Computed values

* Y₂InGa in P4/mmm, #123: r2SCAN meta-GGA Y 4d partial density of states at the Fermi level per eV per Y atom 0.68, In 5s partial density of states at the Fermi level per eV per In atom 0.041, In 5p partial density of states at the Fermi level per eV per In atom 0.24, Ga 4s partial density of states at the Fermi level per eV per Ga atom 0.059, Ga 4p partial density of states at the Fermi level per eV per Ga atom 0.18
* Ni₂MnF₆ in P3̄1m, #162: r2SCAN+U bulk modulus B 103 GPa
* Y₂Cu₃Zn₂ in C2/m, #12: r2SCAN meta-GGA elastic stiffness constant C46 -3.9 GPa
* MgPd6Sb2 in C2/m: r2SCAN meta-GGA shear modulus 34.6 GPa, Young's modulus of elasticity 95.6 GPa, Poisson ratio (ν) 0.38, density 10.2 g/cm^3, incompressibility K 133 GPa, A^U 1.2
* NiFe₃Sb₂(PO₄)₆ in R3, #146: r2SCAN+U electron effective mass m* 8.00 m_0
* SrCu₃Au₂ in P6/mmm, #191: r2SCAN meta-GGA small-sphere absorption in water over the 400–700 nm range 28 μm²/μm³, small-sphere absorption in water over the 700–1350 nm range 4.5 μm²/μm³
* La₂InGa₃ in Fmmm, #69: r2SCAN meta-GGA shear modulus 50.4 GPa, Young's modulus of elasticity 121 GPa, Poisson ratio (ν) 0.20, density 6.56 g/cm^3, incompressibility K 66.3 GPa, A^U 0.13
* tetragonal yttrium oxide fluoride in P4/nmm, #129: r2SCAN meta-GGA pressure coefficient of the band gap dE_g/dP 27.2 meV/GPa, theoretical volumetric deformation potential of the energy gap -3.70 eV, incompressibility K 136 GPa
* C₄H₃Cl₂NS in P2₁/c, #14: r2SCAN+rVV10 distance between the nearest carbon and hydrogen atoms 1.08 Å, distance between the nearest carbon and nitrogen atoms 1.30 Å, first-neighbor distance r(C–C) 1.37 Å, distance between the nearest carbon and chlorine atoms 1.71 Å, distance between the nearest carbon and sulfur atoms 1.72 Å
* TaNb₃C₂As₂ in P3m1, #156: r2SCAN meta-GGA enthalpy of formation -0.7 eV per atom
* LaMg5Sn2 in Immm: r2SCAN meta-GGA plasma energy ħω_p 3.29 eV, √⟨v_F²⟩ 5.41 ×10⁵ m/s, ρλ 26.9 ×10⁻¹⁶ Ω m², minimum plasma energy ħω_p 2.03 eV, maximum plasma frequency 4.12 eV, ρ × λ (best axis) 19.3 ×10⁻¹⁶ Ω m²
* CaSbSe₂F in P4/nmm, #129: r2SCAN+rVV10 per-atom electron population of the occupied Sb(5s) states 1.8, antimony 5s band centre (filled states only, Fermi level at zero) -9.24 eV, per-atom electron population of the occupied Sb(5p) states 2.2, antimony 5p band centre (filled states only, Fermi level at zero) -4.12 eV, per-atom electron population of the occupied Se(4p) states 4.7, selenium 4p band centre (filled states only, Fermi level at zero) -2.95 eV
* LaZn4Ge3 in P4/mmm: r2SCAN meta-GGA Vzz at the La nucleus 2.29 ×10²¹ V/m², lanthanum electric field gradient (EFG) asymmetry parameter 0.00, size of the La NMR quadrupolar coupling CQ 11.4 MHz, highest NQR transition frequency for La 2.44 MHz, Vzz at the Zn nucleus -2.59 ×10²¹ V/m², zinc electric field gradient (EFG) asymmetry parameter 0.01
* MgGa₂HfO₆ in R3, #146: r2SCAN meta-GGA elastic stiffness constant C11 337 GPa, elastic stiffness constant C12 163 GPa, elastic stiffness constant C13 109 GPa, elastic stiffness constant C33 279 GPa, elastic stiffness constant C44 75.6 GPa, elastic stiffness constant C14 19.2 GPa
* FeRhPt₆ in P4/mmm, #123: r2SCAN meta-GGA bare Drude plasma energy 5.89 eV, smallest principal Drude plasma energy ħω_p 5.84 eV, plasmonic figure of merit −ε′/ε″ at 633 nm 0.47, solar absorptance αs (opaque) 26 %, luminous transmittance of a 10 nm thick film 13 %, hyperbolic window width 0.00 eV
* Sc₃AsTe₂ in C2/m, #12: r2SCAN meta-GGA resistivity × MFP, worst axis 31.2 ×10⁻¹⁶ Ω m²
* C₁₄H₁₃BrN₂PdS in P1̄, #2: r2SCAN+rVV10 shifted to the HSE06 gap theoretical absorption threshold measured from the band-gap energy 0.05 eV, optical absorption edge at 10 μm⁻¹ (direct transitions only) 2.52 eV, absorption coefficient at 589 nm from direct transitions 0.00 per μm, η_max of an ideal 0.5 μm thick solar cell (direct transitions only) 14.9 %
* Rb₂AuF₆ in C2/m, #12: r2SCAN meta-GGA ⟨V_Bader⟩(Rb) 24.1 Å^3, ⟨V_Bader⟩(Au) 13.2 Å^3, ⟨V_Bader⟩(F) 14.8 Å^3
* Y4BCl6 in Pbam: r2SCAN+rVV10 enthalpy of formation -2.2 eV per atom
* MoNi₂Pt₆ in C2/m, #12: r2SCAN meta-GGA real permittivity ε′ at 633 nm -21, imaginary dielectric function ε2(633 nm) 36
* BaSrCuAl in R3m: r2SCAN+rVV10 distance between the nearest copper and aluminum atoms 2.55 Å, distance between the nearest strontium and copper atoms 3.30 Å, distance between the nearest barium and aluminum atoms 3.44 Å
* YScCu₂Ge₂ in P3̄m1, #164: r2SCAN meta-GGA Vzz at the Cu nucleus 4.86 ×10²¹ V/m², copper electric field gradient (EFG) asymmetry parameter 0.00, size of the Cu NMR quadrupolar coupling CQ 25.9 MHz, highest NQR transition frequency for Cu 12.9 MHz, Vzz at the Ge nucleus 2.56 ×10²¹ V/m², germanium electric field gradient (EFG) asymmetry parameter 0.00
* Zr₂ZnGe₂ in C2/m, #12: r2SCAN meta-GGA volume 18 Å3/atom
* GeVO(PO₄) in P1̄, #2: r2SCAN+U bulk modulus B 42 GPa